Calculated properties

With PBEsol, we obtain for a sheet of SbTaC2 a mean NN distance of 2.086 Å, a thickness excluding van der Waals radii of 3.655 Å, an a-axis length of 3.378 Å and a mean bond length between the Ta site and its 4 nearest neighbours of 2.040 Å.
Calculations on 8H-zinc sulfide ((10-10) biaxial strain, ε∥ = -1.5%, ε⊥ = 0) with PBE yield a mean NN distance of 2.330 Å, a distance from sulfur to the closest atom in its first coordination shell of 2.328 Å and a d_max from S to its first coordination shell of 2.337 Å.
Calculations on TiV2NbO8 (Immm) (+1.5% shear strain between [100] and [001]) with PBEsol yield a mean NN distance of 1.944 Å, a distance from titanium to the closest atom in its first coordination shell of 1.951 Å and a d_max from Ti to its first coordination shell of 1.968 Å.
Calculations on YZn (Pm-3m, cubic) (cell parameters taken from LaZn) with PBEsol yield a mean NN distance of 3.194 Å and a mean bond length between the Y site and its 8 nearest neighbours of 3.194 Å.
Calculations on BaCaHfZrO6 (Pmmm, orthorhombic) (cell parameters taken from BaPbHfZrO6) with PBEsol yield a mean NN distance of 2.245 Å and a mean bond length between the Ca site and its 12 nearest neighbours of 2.920 Å.
Calculations on HfTiO4 (P-421m) (+4.5% shear strain between [100] and [001]) with PBE yield a mean NN distance of 1.976 Å, a distance from titanium to the closest atom in its first coordination shell of 1.913 Å and a d_max from Ti to its first coordination shell of 2.108 Å.
Calculations on InAl2Bi3 (P3m1) (on the lattice of InAl2Sb3) with PBEsol yield a mean NN distance of 2.692 Å and a mean bond length between the Bi site and its 4 nearest neighbours of 2.723 Å.
Calculations on Ni3Zn3Ge2 (Pmm2) (+2.25% shear strain between [001] and [010]) with r²SCAN yield a mean NN distance of 2.488 Å, a distance from nickel to the closest atom in its first coordination shell of 2.451 Å and a d_max from Ni to its first coordination shell of 2.783 Å.
Calculations on orthorhombic lanthanum indate (Pnma, orthorhombic) (+1.5% strain along [010], no Poisson relaxation) with PBE yield a mean NN distance of 2.241 Å, a distance from oxygen to the closest atom in its first coordination shell of 2.190 Å and a d_max from O to its first coordination shell of 2.501 Å.
With PBEsol, we obtain for CoNi3Si8 (C2/m, monoclinic) (+1% strain along [010], no Poisson relaxation) a mean NN distance of 2.307 Å, a distance from nickel to the closest atom in its first coordination shell of 2.307 Å and a d_max from Ni to its first coordination shell of 2.347 Å.
Calculations on Hf3VCN3 (Amm2) (+1.5% shear strain between [010] and [001]) with PBE yield a mean NN distance of 2.217 Å, a distance from vanadium to the closest atom in its first coordination shell of 2.134 Å and a d_max from V to its first coordination shell of 2.302 Å.
With PBEsol, we obtain for a sheet of SnZrS2Se2 a mean NN distance of 2.608 Å, a thickness excluding van der Waals radii of 3.290 Å, an a-axis length of 3.658 Å, a lattice parameter b of 6.500 Å and a mean bond length between the Zr site and its 6 nearest neighbours of 2.643 Å.
Calculations on ordered NiGe0.25Si0.75 (R3, rhombohedral) ((0001) biaxial strain, ε∥ = +3%, ε⊥ = 0) with PBEsol yield a mean NN distance of 2.391 Å, a distance from silicon to the closest atom in its first coordination shell of 2.380 Å and a d_max from Si to its first coordination shell of 2.869 Å.
Calculations on HfSi2O6 (C222, orthorhombic) (+3.6% shear deformation between [100] and [001]) with PBEsol yield a mean NN distance of 1.657 Å, a distance from silicon to the closest atom in its first coordination shell of 1.619 Å and a d_max from Si to its first coordination shell of 1.627 Å.
With PBEsol, we obtain for Ga5P4Sb (I-4) (on the lattice of In5P4Sb) a mean NN distance of 2.559 Å and a mean bond length between the Ga site and its 4 nearest neighbours of 2.601 Å.
With PBE, we obtain for PdTi (Pm-3m) (on the lattice of CoTi) a mean NN distance of 2.585 Å and a mean bond length between the Pd site and its 8 nearest neighbours of 2.585 Å.